First-principles data

[r2SCAN meta-GGA] parakeldyshite (Na2ZrSi2O7) (space group P-1): net moment = 0.00 μB/atom
[r2SCAN meta-GGA] Zr2Rh3Ir3Au4 (space group P-3m1): density = 15.97 g/cm³, cohesive energy = 5.72 eV/atom, states at Fermi level = 0.556 per eV per atom
[r2SCAN+rVV10] Bi12Se19 (space group C2/m): volume = 28.9 Å³/atom
[r2SCAN meta-GGA] ZrOs2 (space group P63/mmc), (10-10) surface: surface energy = 2.93 J/m2
[r2SCAN+rVV10] Sc4Zr2Ti3Al19 (space group P4/mmm), (117)-oriented surface: work function = 4.36 eV
[r2SCAN meta-GGA] Cs2CuBi (space group Cmcm): energy of formation = -0.32 eV/atom
[r2SCAN meta-GGA] Sr2IrGa3 (space group P-6m2): net moment = 0.00 μB/atom
[G0W0 from r2SCAN (with r2SCAN's spin-orbit coupling added)] Cs8Hf2Zr2Ti11GeO35Te (space group P1): calculated least direct gap by G0W0 with spin-orbit coupling = 4.46 eV, calculated excess of the least direct gap over the band gap by G0W0 with spin-orbit coupling = 0.02 eV
[r2SCAN meta-GGA] Sr2SnSe3 (space group P-3m1): volume = 30.0 Å³/atom
[r2SCAN meta-GGA] Pd7SbAs2 (space group I4/mmm): net moment = 0.00 μB/atom
[PBE0] Ga3F8 (space group C2/c): energy of formation = -2.69 eV/atom
[r2SCAN meta-GGA] Sr16PdSn7O30(O2) (space group Pm), (001)-oriented surface: surface energy = 0.77 J/m2
[r2SCAN meta-GGA] Li2ScHfN3 (space group R3m): density = 6.39 g/cm³, energy above competing phases = 23 meV/atom, cohesive energy = 5.57 eV/atom
[r2SCAN meta-GGA] Cr2Zr2SnO12 (space group Pbcn): volume = 17.4 Å³/atom
[r2SCAN meta-GGA] L12 HfAl3 (space group Pm-3m) (remark: with spin-orbit coupling): energy above competing phases = 31 meV/atom
[r2SCAN meta-GGA] BaTi3O7 (space group C2/c), (11-2)-oriented surface: surface energy = 0.93 J/m2
[r2SCAN meta-GGA] Hf4MnOs2Ir (space group P4/mmm), (113)-oriented surface, spin-unpolarized: work function = 4.13 eV
[r2SCAN meta-GGA] Mg3Zn8InTe12 (space group P1), (010)-oriented surface: surface energy = 0.35 J/m2
[r2SCAN meta-GGA] Ti2Si2SeS (space group P4mm): bulk modulus = 108 GPa
[r2SCAN+rVV10, against HSE06's band edges] SiAs2 (space group Pnma), interstitial H: defect's donor level, below the conduction-band bottom = 0.74 eV, defect's acceptor level, above the valence-band top = 1.03 eV, defect's deepest level, from the nearer band edge = 0.74 eV, formation energy of interstitial H⁺ at the valence-band top = 0.65 eV
[r2SCAN+D4] Al2TaS6 (space group P-31m), (11-21)-oriented surface: surface energy = 0.28 J/m2
[r2SCAN+D4] YCl2 (space group P63/mmc), (0001) surface: ionization energy = 4.33 eV
[r2SCAN meta-GGA] Ba4Nb6O13 (space group I4/mmm): volume = 14.3 Å³/atom
[r2SCAN+rVV10] LiNiSb (space group F-43m), (331)-oriented surface, spin-unpolarized: surface energy = 1.14 J/m2